First-principles data

crystal & symmetry & case & functional & result \\
\hline
Y2In2Te3Se & R3m & gap: own, wavelength: 365, period: 100, width: 30, height: 150 & r2SCAN with the gap of VASP's r2SCAN, with independent particles & film's refractive index n at 365 nm 3.70; film's extinction coefficient k at 365 nm 2.22 \\
hexagonal LiZrAs & P6₃/mmc & - & r²SCAN & volume 16.1 Å³/atom \\
orthorhombic FeCo₆Ga₅ & Cmmm & - & r²SCAN & shear modulus 95 GPa; Young's modulus 243 GPa \\
Cr3S4-type tricobalt tetraselenide & - & start: r²SCAN & G₀W₀@r2SCAN & lifetime of electrons at 2 eV by G0W0 3.3 fs; inelastic mean free path of electrons at 2 eV by G0W0 1.2 nm; lifetime of holes at 2 eV by G0W0 2.7 fs; inelastic mean free path of holes at 2 eV by G0W0 0.3 nm; inelastic mean free path of electrons at 5 eV by G0W0 2.3 nm \\
rhombohedral Zn₂GaAl & R-3m & - & r2SCAN+rVV10 & energy above competing phases 49 meV/atom; states at Fermi level 0.32 per eV per atom \\
tetragonal Ba₃In₂O₆ & I4/mmm & - & the Bethe-Salpeter equation (on r2SCAN's bands, from G0W0's gap), with any spin-orbit correction & photon energy of the first bright exciton, with its try's spin-orbit shift 2.85 eV \\
cubic Sc₂ZnAl & Fm-3m & - & r2SCAN+rVV10 & computed band gap 0.00 eV \\
cubic Li₂IrAg & Fm-3m & - & r²SCAN & net magnetic moment 0.00 μB/atom \\
BaSnGePN5 & P212121 & - & r2SCAN+rVV10 & shear modulus 62 GPa; Young's modulus 158 GPa \\
orthorhombic KMgBr₃ & Pnma & - & r2SCAN+rVV10 & volume 27.8 Å³/atom \\
orthorhombic LaOS & Cmce & - & r2SCAN's bands fitted to HSE06's (with spin-orbit coupling) & band gap of the bands used, in HSE06 with spin-orbit coupling 2.49 eV \\
YTaRu2Os2Sn2 & P-4m2 & - & r²SCAN & formation energy -0.29 eV/atom \\